HSE06 predicts that the nitrogen-vacancy pair (N_O–V_Al) in alpha-aluminium oxide [R-3c, #167] (charge -3, spin 1/2, about C1 symmetry, nucleus: Al with 1 N at 1.82 Å and 5 O at 1.89 to 2.01 Å, 1.82 Å from the atom with the most spin) has a quadrupole coupling eQVzz/h of ²⁷Al of -10.6 MHz, a field-gradient asymmetry η of 0.41, a net spin on the atom (in its Voronoi cell) of 0.005 electrons, a net s spin on the atom (in its PAW sphere) of -0.004 electrons, a net p spin on the atom (in its PAW sphere) of -0.004 electrons and a net d spin on the atom (in its PAW sphere) of 0.004 electrons.